| Crystal | System | Theory | Remark | Result |
|---|---|---|---|---|
| reaction Rh(acac)(CO)* → Rh(acac)* + CO* on Rh(211) | acac: acetylacetonate | harmonic transition-state theory on r²SCAN+rVV10//rev-vdW-DF2 | the same calculation in rev-vdW-DF2 missed its lab check on barriers; the slab's lower magnetic state isn't used | log10 kf(200 °C) in s⁻¹ 8.8; log10 kf(300 °C) in s⁻¹ 9.4; log10 kf(400 °C) in s⁻¹ 9.8; log10 kb (s⁻¹ per site, unit coverages) at 300 °C 8.0 |
| Ir(CH2CHCH2)3* dissociation into Ir(CH2CHCH2)2* and CH2CHCH2* on Ir(211) | - | harmonic transition-state theory on rev-vdW-DF2 | this method missed its lab check on barriers | log10 kf(200 °C) in s⁻¹ 11.0; log10 kf(300 °C) in s⁻¹ 11.4; log10 kf(400 °C) in s⁻¹ 11.6; log10 kb (s⁻¹ per site, unit coverages) at 300 °C -2.5; log10 of the reactive sticking coefficient at 300 °C 0.0 |
| elementary step Hf(NH2)Cl4* + H* → Hf(NH2)Cl3* + HCl* on Hf/N-terminated HfN(100) | - | harmonic transition-state theory on rev-vdW-DF2 | this method missed its lab check on barriers; the program warned about an electronic state; close to its periodic image, so may depend on the cell's size; freeing the products takes more than this barrier; only an estimate, as no saddle converged; a reactant or product has no intact minimum | log10 of the site-normalized forward rate constant in s⁻¹ at unit coverages, 200 °C -8.5; log10 of the site-normalized forward rate constant in s⁻¹ at unit coverages, 300 °C -4.7; log10 of the site-normalized forward rate constant in s⁻¹ at unit coverages, 400 °C -2.1 |
| the reaction Sc(CH3)I2* + H* → ScI2* + CH4* on Al/Sc-terminated Al3Sc(111) | - | harmonic transition-state theory on r²SCAN+rVV10//rev-vdW-DF2 | the same calculation in rev-vdW-DF2 missed its lab check on barriers; the saddle is only one stage's, and another may be higher; DFT didn't follow the whole path | log10 of the site-normalized forward rate constant in s⁻¹ at unit coverages, 200 °C 3.6; log10 of the site-normalized forward rate constant in s⁻¹ at unit coverages, 300 °C 5.2; log10 of the site-normalized forward rate constant in s⁻¹ at unit coverages, 400 °C 6.4; log10 kb (s⁻¹ per site, unit coverages) at 300 °C 6.1 |
| SiH2N(C(CH3)(NCH3))(CH3)(a) fragmentation to SiHN(C(CH3)(NCH3))(CH3)(a) + H(a) on (011)-oriented IrSi with a terminating layer of Si (axes chosen so that b < a < c) | - | harmonic transition-state theory on rev-vdW-DF2 | this method missed its lab check on barriers; the saddle has no imaginary mode on a rigid slab; the barrier may be too low, as DFT didn't follow the whole path | log10 kf(200 °C) in s⁻¹ 10.3; log10 kf(300 °C) in s⁻¹ 10.8; log10 kf(400 °C) in s⁻¹ 11.2; log10 kb (s⁻¹ per site, unit coverages) at 300 °C 6.6 |
| surface reaction Ti(CH3)2Cl2* + H* → Ti(CH3)Cl2* + CH4* on the Al-terminated Al3Ti(110) surface | - | harmonic transition-state theory on r²SCAN+rVV10//rev-vdW-DF2 | the same calculation in rev-vdW-DF2 missed its lab check on barriers | log10 of the site-normalized forward rate constant in s⁻¹ at unit coverages, 200 °C 2.6; log10 of the site-normalized forward rate constant in s⁻¹ at unit coverages, 300 °C 4.5; log10 of the site-normalized forward rate constant in s⁻¹ at unit coverages, 400 °C 5.8 |
| reaction of adsorbed Al(CH3)2 with adsorbed MoOF4 to form adsorbed Al(CH3)2F and MoOF3 on Mo(110) | - | harmonic transition-state theory on optB88-vdW//rev-vdW-DF2 | the same calculation in rev-vdW-DF2 missed its lab check on barriers; only an estimate, as no saddle converged | log10 of the site-normalized forward rate constant in s⁻¹ at unit coverages, 200 °C 12.0; log10 of the site-normalized forward rate constant in s⁻¹ at unit coverages, 300 °C 12.1; log10 of the site-normalized forward rate constant in s⁻¹ at unit coverages, 400 °C 12.2 |
| reaction SiH2N(CH3)2* → N(CH3)2* + SiH2* on Ni-terminated δ-Ni2Si(100) (axes b < a < c) | - | harmonic transition-state theory on rev-vdW-DF2 | this method missed its lab check on barriers | log10 kf(200 °C) in s⁻¹ -0.5; log10 kf(300 °C) in s⁻¹ 1.8; log10 kf(400 °C) in s⁻¹ 3.4; log10 kb (s⁻¹ per site, unit coverages) at 300 °C 7.0 |
| loss of hydrogen to the surface, cyclo[CH(SiH)CHCHCHCH]* → cyclo[CH(Si)CHCHCHCH]* + H*, on Si-terminated C54-TiSi2(111) | - | harmonic transition-state theory on optB88-vdW//rev-vdW-DF2 | the same calculation in rev-vdW-DF2 missed its lab check on barriers | log10 kf(200 °C) in s⁻¹ 7.5; log10 kf(300 °C) in s⁻¹ 8.5; log10 kf(400 °C) in s⁻¹ 9.1; log10 kb (s⁻¹ per site, unit coverages) at 300 °C 11.2 |
| N$_2$H$_4$* → 2 NH$_2$* on Cu(111) | - | harmonic transition-state theory on RPBE//rev-vdW-DF2 | - | log10 kf(200 °C) in s⁻¹ 3.9; log10 kf(300 °C) in s⁻¹ 5.5; log10 kf(400 °C) in s⁻¹ 6.6; log10 kb (s⁻¹ per site, unit coverages) at 300 °C 0.0; log10 of the reactive sticking coefficient at 300 °C -9.0 |
| CH2CHCH(ads) → CHCHCH(ads) + H(ads) on Si-terminated CoSi2(111) | - | harmonic transition-state theory on RPBE//rev-vdW-DF2 | - | log10 kf(200 °C) in s⁻¹ 8.8; log10 kf(300 °C) in s⁻¹ 9.6; log10 kf(400 °C) in s⁻¹ 10.1; log10 kb (s⁻¹ per site, unit coverages) at 300 °C 8.9 |
| reaction SiH3SiHSiH3* → SiH3SiH* + SiH3* on Si-terminated MnP-type RhSi(011) (axes b < a < c) | - | harmonic transition-state theory on optB88-vdW//rev-vdW-DF2 | the same calculation in rev-vdW-DF2 missed its lab check on barriers; an adsorbate has partly split | log10 kf(200 °C) in s⁻¹ 8.8; log10 kf(300 °C) in s⁻¹ 9.7; log10 kf(400 °C) in s⁻¹ 10.3 |